First-principles data

4H-SiC (space group P63mc), F on C's site next to N on C's site, 4H polytype, charge -1, spin 1/2, on the hexagonal site of C and the quasi-cubic site of C, about C1 symmetry, nucleus: C with 4 Si at 1.85 to 1.88 Å, 1.88 Å from the atom with the most spin by r2SCAN on HSE06 geometries (remark: in a test radical the isotropic part was over 25% off the all-electron value) -> isotropic ¹³C hyperfine coupling a 35.8 MHz, axial ¹³C hyperfine coupling b (A∥ = a + 2b) 3.95 MHz